Simulation summary

[HSE06 ΔSCF on r2SCAN+rVV10 geometries] (111) face of silicon in which each topmost atom carries one OH, Br atom (no bond to the surface; accepting 3 H bonds from O) of reacted HBr (split into Br (with no bond to the surface) and H (on O)), surface coverage 0.87 nm⁻² (remark: its lab check passed, but had no case like this; an idealized termination; other products may be lower): binding energy Eb of the bromine 3d5/2 level with respect to the vacuum level of the surface without adsorbates (calibrated to one measured line) = 72.85 eV
[rev-vdW-DF2] an adatom of Br on free-standing monolayer 2H-MoTe2 (remark: such values missed their lab check): (0/1+) CTL above the VBM = 0.04 eV, (0/1+) CTL below the CBM = 1.07 eV, charge-state transition energy E(+1/0) on the absolute vacuum scale = -5.04 eV, (1−/0) CTL above the VBM = 0.41 eV, (1−/0) CTL below the CBM = 0.70 eV, charge-state transition energy E(0/-1) on the absolute vacuum scale = -4.67 eV
[DD-PBE0 on HSE06 geometries] β-Si3N4, complex formed by a Si-on-N antisite defect and a B atom occupying a Si lattice site (Si_N–B_Si), charge +1, spin 1/2, on the N site with 3 Si at a mean 1.73 Å, about C1 symmetry, nucleus: Si with 3 N at 1.71 to 1.72 Å and 1 Si at 2.21 Å, 2.21 Å from the atom with the most spin (remark: the isotropic part lacks core polarization): isotropic hyperfine interaction with the ²⁹Si nucleus = -25.4 MHz, ²⁹Si anisotropic hyperfine parameter b (with A∥ = a + 2b) = -4.40 MHz
[HISS] SiO2 on Si0.75Ge0.25(110) strained to Si, Si dangling bond (backed by three Si, a centre of the Pb family) with added Cl near the interface, 0.8 Å into the Si0.75Ge0.25 from interface 2 (remark: one site in one model; shallow levels aren't counted; a lower structure may be missing): stable charge state q for EF anywhere in the Si0.75Ge0.25 band gap = 0.00 e
[r2SCAN+rVV10] hydroxylated (-111) facet of m-HfO2 bearing 2.3 terminal and 2.3 bridging OH groups plus 2.3 adsorbed H2O per nm², surface O atom (bonded to H and Hf, and to Mg of the adsorbate; level with the adsorbate-free surface's top heavy atom) beside the adsorbed product of the step O-H* + MgCp2 → O-Mg(C5H5)* + CpH, surface coverage 0.76 nm⁻² (remark: the product may have lower forms): d_O-H = 0.96 Å, d_O-Hf = 2.11 Å, substrate–adsorbate bond distance d(O–Mg) = 1.94 Å
[r2SCAN+rVV10] Mo(110)-(2×1)-O with O in threefold hollows at half-monolayer coverage, band of the rock of CH3 bonded to Si (mixed with the antisymmetric Si-C stretch of CH3 bonded to Si; the 3rd highest in wavenumber of 3 such; 3 modes per cell) at the reacting site after the step SiMe3(NMe2) → SiMe3* + NMe2*, 1.1 nm² supercell (remark: the product may have lower forms): proportion of the band due to the named motion = 67 %
[RPBE//rev-vdW-DF2] reaction Ir(EtCp)(CO)2* + O* → Ir(CO)2* + cyclo[C(CH2CH3)(O)CHCHCHCH]* on Ir(111) precovered with 7.4 O per nm², 1.61 nm² surface supercell (remark: the barrier may be too low, as DFT didn't follow the whole path; DFT didn't follow the whole path): activation energy relative to the separately adsorbed reactants = 1.85 eV
[HSE06 ΔSCF on r2SCAN+rVV10 geometries] (101) face of alpha-cristobalite SiO2 carrying 4.9 hydroxyls per square nanometre as single silanols, surface O atom (bonded to Si, and to W of the adsorbate; 0.3 Å below the adsorbate-free surface's top heavy atom) beside the adsorbed product of the step O-WCl4* + AlHMe2 → O-WHCl3* + AlMe2Cl (earlier: WCl5 binds at O-H and loses Cl as HCl), surface coverage 0.61 nm⁻² (remark: its lab check passed, but had no case like this; the product may have lower forms): binding energy Eb of the oxygen 1s level with respect to the vacuum level of the surface without adsorbates (calibrated to one measured line) = 537.82 eV, oxygen 1s core-electron binding energy shift (ΔCEBE) from the same level in the substrate = -0.13 eV
[ωB97M-V//ωB97X-D3(BJ)] gas-phase dissociative electron attachment e⁻ + CoCp(CO)(NMe3) → CoCp(NMe3)⁻ (as loosely held pieces) + CO (remark: not checked against measurements; a ground state's spin is unsure): thermochemical threshold Eth(0 K) = 1.63 eV
[HSE06 + one-dimensional multiphonon theory] Ga1 N1, interstitial Ta (Ta_i), spin-polarized, total moment 0 μB at charge state +5 and 1 μB at charge state +4 (remark: the same atoms are lower as another defect; an unsure charge correction; from an extrapolated curve; other routes probably dominate; such values missed their lab check badly, and real capture can be far faster): σn(T = 300 K) for direct multiphonon capture of an electron at a defect of charge +5 = 8.1e-23 cm², σn(T = 150 K) for direct multiphonon capture of an electron at a defect of charge +5 = 3.5e-24 cm², σn(T = 450 K) for direct multiphonon capture of an electron at a defect of charge +5 = 1.8e-21 cm², electron trapping coefficient at 300 K via direct multiphonon emission, trap charge state +5 prior to capture = 2.1e-15 cm³/s, apparent activation energy for thermally activated electron capture, from σn(T) near 300 K, capture at charge +5 = 0.17 eV
[HSE06] HfSiO4 (space group I41/amd), F on O's site next to N on O's site, charge -1, spin 1/2, about Cs symmetry, nucleus: Si with 1 N at 1.63 Å, 2 O at 1.65 Å and 1 Si at 2.64 Å, with the most spin (remark: this charge is never the stable one; the isotropic part lacks core polarization): weakest principal silicon-29 hyperfine coupling = -479 MHz, ²⁹Si hyperfine parameter A2 (principal values ordered by magnitude) = -480 MHz, largest-magnitude principal component of A(²⁹Si) = -619 MHz
[HSE06] α-Al2O3 (space group R-3c), Mg on Al's site next to Si on Al's site, charge +1, spin 1/2, about C1 symmetry, nucleus: Al with 6 O at 1.83 to 2.05 Å, 2.05 Å from the atom with the most spin (remark: the isotropic part lacks core polarization): smallest-magnitude principal component of A(²⁷Al) = -7.54 MHz, ²⁷Al principal hyperfine constant Aii (middle in magnitude) = -9.90 MHz, ²⁷Al principal hyperfine constant Aii (largest in magnitude) = -10.3 MHz